[MS-PBEl] CaAg2SnGe (Cmcm) (remark: doubtful: it includes the strain energy of another functional's geometry): formation energy = -0.34 eV/atom
[MS-B86bl] B2 IrAl (Pm-3m), W atom occupying an Ir lattice site (W(Ir)), 1 in 16 (remark: doubtful: a missing or small moment may come from starting with too little spin, or none): density of states within about 0.4 eV of the Fermi level = 0.269 states/eV per atom
[r2SCAN meta-GGA] Ta4NbGe (Amm2): density = 14.07 g/cm³, mean distance to the nearest neighbour = 2.807 Å, lattice constant a = 3.479 Å, lattice constant b = 4.472 Å, lattice constant c = 13.49 Å, mean distance from Nb to its 8 nearest neighbours = 2.838 Å
[HSE06 hybrid DFT] Co2Al3 (R-3m), (10-11) face, 7.1 Å film: calculated band gap = 0.00 eV
[PBEsol+SOC] Ni7Ru (P-6m2): magnetic moment = 0.62 μB/atom
[r2SCAN meta-GGA] Zr4AlAs (P4/mcc): density of states within about 0.4 eV of the Fermi level = 0.612 states/eV per atom
[r2SCAN meta-GGA] YBi5Sc2O12 (P1): hole mass (harmonic mean over directions) = 1.467 m_e, median energy of the optical transitions = 6.486 eV, energy of mixing from Y3ScO6 and Bi3ScO6 in the R-3 structure = 9.298 meV/atom
[BLYP] Y8ZnAl2 (P-1), La atom occupying an Y lattice site (La(Y)) (next to 2 Al, 10 Y and 1 Zn), 1 in 24 (remark: doubtful: it includes the strain energy of another functional's geometry): substitution energy = 0.06 eV
[r²SCAN+D3(BJ)-ATM] InBiO2 (R-3m), (10-10) face, 8.7 Å film: density of states within about 0.2 eV of the Fermi level = 0.185 states/eV per atom
[sX-LDA] CsCdInP2 (C2/m), (100) face, 13.7 Å film: electron affinity = 2.96 eV
[HSE06+D3(BJ)] ordered TiPtS0.5Se3.5 (P3m1), Sb atom occupying a Se lattice site (Sb(Se)) (site 6 of 7), 1 in 21: substitution energy = 1.78 eV
[DFT (PBEsol)] PtCoGa (P-1): volume = 13.1 Å³/atom
[HSE06 hybrid DFT] Ag3Cu, slab cut parallel to the (0001) plane, about 9 Å thick, with Zn for the outermost Ag (remark: doubtful): work function = 4.38 eV
[DFT (PBEsol)] VNi3Se4 (P-43m): lattice constant a = 5.327 Å
[DFT (PBEsol)] MnPd2Ga, slab cut parallel to the (100) plane, about 8 Å thick ({110} on the underlying tetragonal axes), with Cd for the outermost Ga: calculated band gap = 0.00 eV
[rVV10] ZrVSe4 (P2/m): lattice constant a = 6.088 Å, lattice constant b = 3.640 Å, lattice constant c = 6.319 Å, density = 5.432 g/cm³, mean distance to the nearest neighbour = 2.597 Å, β of the conventional cell = 90.06 °